First-principles data

Within DFT (PBEsol), AsNpS in P4/nmm (+1.5% biaxial strain parallel to (001), zero out-of-plane strain) is found to have a magnetization M of 1.2 μ_B/atom.